Si (space group Fd-3m), cleavage through a sheet of interstitial Ni in the (111) plane, 1.95 Ni per nm² or 1 per 4 primitive cells of the plane, neutral cell, cut between atomic planes 2.36 Å apart by r2SCAN (remark: not checked against measurements) -> change in rigid work of separation per Ni atom relative to the pure crystal 0.43 eV, critical cleavage stress σ_c for rigid separation 20.5 GPa, relative change in cohesive strength (peak traction) vs. the pure crystal -8.0 %